DFT results

[r²SCAN+D3(BJ)] Sn2PtS4Se2 (No. 8), 2D sheet, 1 layer: reciprocal of the direction-averaged inverse hole effective mass = 0.408 m₀
[DFT (LDA)] LaYSc2O8 (Cm) (remark: doubtful): reciprocal of the direction-averaged inverse hole effective mass = 2.384 m₀
[HSE06+D3] NiO2 (No. 186), 2D sheet, 1 layer (remark: doubtful: two programs disagree under rVV10): reciprocal of the direction-averaged inverse hole effective mass = 1.575 m₀
[DFT (r2SCAN)] Hf3PtS8 (No. 10): reciprocal of the direction-averaged inverse hole effective mass = 0.686 m₀
[rVV10] AuI (No. 12), 2D sheet, 4 layers (remark: doubtful): reciprocal of the direction-averaged inverse hole effective mass = 0.255 m₀
[TASK] Sr2CaI6 (C2/m): reciprocal of the direction-averaged inverse hole effective mass = 1.153 m₀
[HISS] LaLuAl2O6 (No. 123): reciprocal of the direction-averaged inverse hole effective mass = 0.782 m₀
[TASK] Rb3KNa2Li2Te4 (No. 42) (remark: doubtful): reciprocal of the direction-averaged inverse hole effective mass = 1.198 m₀
[r²SCAN+SOC] MgZn4S4Se (No. 44): reciprocal of the direction-averaged inverse hole effective mass = 0.525 m₀
[vdW-DF-cx] FrInO2 (No. 122): reciprocal of the direction-averaged inverse hole effective mass = 3.317 m₀
[AM05] Hg4Mg8Te7SSe4 (P3m1): reciprocal of the direction-averaged inverse hole effective mass = 0.211 m₀
[DFT-PBEsol] YLu3Zn4P4O4 (No. 6): reciprocal of the direction-averaged inverse hole effective mass = 0.340 m₀, formation energy referenced to the R-3m phases of LuZnPO and YZnPO = 0.384 meV per atom